According to HSE06, orthorhombic Ir₂Si (Pnma) has a cell volume per atom of 13.3 Å³/atom.

According to r²SCAN, monoclinic BaYCuSe₃ (P2₁/m) has a cell volume per atom of 27.3 Å³/atom.

According to r²SCAN, orthorhombic Cd₂YAg (Imm2) has a cell volume per atom of 21.6 Å³/atom.

According to PBEsol, W4Ru6NiPt (P1) has a cell volume per atom of 14.1 Å³/atom.

According to MACE-MPA-0 (machine-learned potential), monoclinic Sc₂C₃N₆ (C2/m) has a cell volume per atom of 11.5 Å³/atom.

According to PET-MAD-S 1.6 (machine-learned potential), NbVB2 (Pm) has a cell volume per atom of 10.3 Å³/atom.

According to r²SCAN+rVV10, tetragonal SrAg₂GeSi (I4mm) has a cell volume per atom of 20.5 Å³/atom.

At the PBEsol level, orthorhombic LaPd₂Hg₂ (Fmmm) shows a cell volume per atom of 21.7 Å³/atom.